hydroxylated m-HfO₂(1̄11) with terminal and bridging OH coverages of 2.3 and 2.3 nm⁻², Br atom (in Br2HHfO; bonded to Hf) of the adsorbed product of the step O-HfBr3* + H2O → O-HfBr2(OH)* + HBr (earlier: HfBr4 binds at O-H and loses Br as HBr), areal coverage of 0.76 per square nanometer | HSE06 ΔSCF on r2SCAN+rVV10 geometries (remark: its lab check passed, but had no case like this; the product may have lower forms) | Br 3d5/2 BE (vs. E_vac of the adsorbate-free surface, one-point calibration to experiment): 74.10 eV
clean α-Al₂O₃(0001) slab, Br atom (bonded to Ti) of intact adsorbed TiBr4, areal coverage of 0.73 per square nanometer | r2SCAN ΔSCF on r2SCAN+rVV10 geometries (remark: its lab check passed, but had no case like this; partly dissociated, with a bond stretched by over 18%) | Br 3d5/2 BE (vs. E_vac of the adsorbate-free surface, one-point calibration to experiment): 73.62 eV